{"compound": "rhombohedral MgS2", "space_group": "No. 166", "system": "initial space group C2/m", "method": "PBE", "remark": "without LO-TO splitting", "highest zone-center phonon [cm⁻¹]": 495}
{"compound": "tetragonal OsK2I5Br", "space_group": "No. 107", "method": "SevenNet-l3i5 (machine-learned potential)", "remark": "without LO-TO splitting", "highest zone-center phonon [cm⁻¹]": 181}